| crystal | symmetry | case | functional | result |
|---|---|---|---|---|
| PtPd₃Ge₂Si₂ | P4mm, No. 99 | - | DFT-r2SCAN | density of states within about 0.2 eV of the Fermi level 0.249 states/eV per atom |
| ordered CuGa₀.₅Al₀.₅O₂ | P-3m1, No. 164 | (0001) plane strained biaxially by +1.6% | DFT-PBEsol | volume 10.7 Å³ per atom |